DFT results

compound  case  theory  remark  result
product complex of the gas-phase protolysis MnCp2 + PH3 → Mn(PH2)Cp + CpH  sextet  ωB97X-D3(BJ)  -  q_Hirshfeld (first reactant fragment) 0.22 e; total spin population on the atoms of the first reactant 4.92
the gas-phase dissociation Fe(C6H6)(C4H6) → Fe(C4H6) + C6H6  ligand: butadiene  ωB97M-V//ωB97X-D3(BJ)  not checked against measurements; the double hybrid and the other functionals disagree  bond strength (BDE, 0 K) 1.65 eV